Computed values

Task: estimate the SCAN result for Al2As3Ga4P2Sb (space group Cm) (remark: doubtful: it includes the strain energy of another functional's geometry).
Answer: energy of mixing from Ga6P2As3Sb and Al6P2As3Sb in the Cm structure 5.440 meV/atom